Calculated properties

At the DFT (r2SCAN) level, the (101̄0) surface of Mg₂HfPt₃ (space group P3̄m1, #164) (3.9 Å thick film) (remark: doubtful) shows a N(E) within ~0.2 eV of EF of 0.231 states/eV per atom.

At the DFT (r2SCAN) level, the (001) surface of Ca₄PdIn (space group C2/c, #15) (11.2 Å thick film) shows a N(E) within ~0.2 eV of EF of 0.555 states/eV per atom.

At the OFR2 level, Au₃Ag₇ (space group C2/m, #12) shows a N(E) within ~0.2 eV of EF of 0.276 states/eV per atom.

According to hybrid DFT (HSE06), the (112̄0) surface of Mo₂O₃ (molybdenum(III) oxide) (space group R3̄c, #167) (9.3 Å thick film) has a N(E) within ~0.2 eV of EF of 0.147 states/eV per atom.

At the hybrid DFT (HSE06) level, the (112̄0) surface of TiNb₂N₃ (space group P6̄m2, #187) (8.7 Å thick film) shows a N(E) within ~0.2 eV of EF of 0.367 states/eV per atom.

At the DFT (LDA) level, the (100) surface of TiTaSb (space group I4/mmm, #139) (8.0 Å thick film) shows a N(E) within ~0.2 eV of EF of 0.926 states/eV per atom.

According to r2SCAN+rVV10, the (110) surface of Co₂ZnGe (space group P4/mmm, #123) (8.0 Å thick film) has a N(E) within ~0.2 eV of EF of 0.756 states/eV per atom.

At the r2SCAN+rVV10 level, the (110) surface of La₂RhSn₄ (space group Amm2, #38) (6.5 Å thick film) shows a N(E) within ~0.2 eV of EF of 0.390 states/eV per atom.

At the hybrid DFT (HSE06) level, a (101̄1)-oriented film of Au₃SnBi₃ (≈14-Å-thick layer, indices in the ordered crystal's lattice basis) shows a N(E) within ~0.2 eV of EF of 0.343 states/eV per atom.

At the hybrid DFT (HSE06) level, the (010) surface of Ti2IrSi2 (space group C2/m) (7.7 Å film) shows a N(E) within ~0.2 eV of EF of 0.486 states/eV per atom.

At the N12 level, the (100) surface of Ta₃Mo (space group C2/m, #12) (4.6 Å thick film) (remark: doubtful) shows a N(E) within ~0.2 eV of EF of 1.442 states/eV per atom.

At the r2SCAN+SOC level, the (100) surface of WTi₃Mo₂C₆ (space group C2/m, #12) (13.7 Å thick film) shows a N(E) within ~0.2 eV of EF of 0.375 states/eV per atom.

At the HSE12s+SOC level, the (010) surface of Ca3PdCu (space group P21/m) (6.3 Å film) shows a N(E) within ~0.2 eV of EF of 0.523 states/eV per atom.

At the DFT (r2SCAN) level, the (100) surface of CaAg2Ga2 (space group P4/nmm) (6.4 Å film) (remark: doubtful) shows a N(E) within ~0.2 eV of EF of 0.405 states/eV per atom.

According to DFT (r2SCAN), the (101) surface of La₃Cr₂N₆ (space group I4/mmm, #139) (11.2 Å thick film) has a N(E) within ~0.2 eV of EF of 0.330 states/eV per atom and a spin polarization near EF of 86.27 %.

At the hybrid DFT (HSE06) level, the (100) surface of Zr₄NiCu (space group I422, #97) (9.8 Å thick film) shows a N(E) within ~0.2 eV of EF of 0.873 states/eV per atom.

At the rMS-RPBEl level, the (101) surface of Cu₂PS₄ (space group I4̄2m, #121) (13.8 Å thick film) shows a N(E) within ~0.2 eV of EF of 0.883 states/eV per atom.

At the DFT (r2SCAN) level, the (100) surface of YPt₃P (space group I4mm, #107) (5.9 Å thick film) shows a N(E) within ~0.2 eV of EF of 0.525 states/eV per atom.

According to vdW-DF2, a sheet of VCl3 (space group R-3) (1 layer) has a N(E) within ~0.2 eV of EF of 0.996 states/eV per atom, a spin polarization near EF of 100 % and a highest spin moment of any atom of 1.878 μB.

At the hybrid DFT (HSE06) level, the (110) surface of TaAu₅ (space group C2/m, #12) (11.1 Å thick film) shows a N(E) within ~0.2 eV of EF of 0.351 states/eV per atom.

According to DFT (r2SCAN), the (110) surface of WIr₂Ga (space group P4/mmm, #123) (4.0 Å thick film) has a N(E) within ~0.2 eV of EF of 0.870 states/eV per atom.

According to hybrid DFT (HSE06), Mn₃Fe₂Co (space group Cmm2, #35) (remark: doubtful: the run may have ended in a false, metastable or unconverged electronic or spin state) has a N(E) within ~0.2 eV of EF of 0.429 states/eV per atom, a spin polarization near EF of -34.17 % and a highest spin moment of any atom of 3.579 μB.

According to DFT (r2SCAN), AlB2-type vanadium diboride has a N(E) within ~0.2 eV of EF of 0.383 states/eV per atom and a ⟨vF⟩ of 5.099 10⁵ m/s.

According to DFT (LDA), Ta₇Mo (space group I4/mmm, #139) has a N(E) within ~0.2 eV of EF of 1.209 states/eV per atom.